Calculated properties

Mg-Hf-Zr-Zn compound MgHfZrZn in P4mm, W_{Hf}, substitution level 1/8 by r²SCAN+SOC => density of states within about 0.4 eV of the Fermi level 0.669 states/eV per atom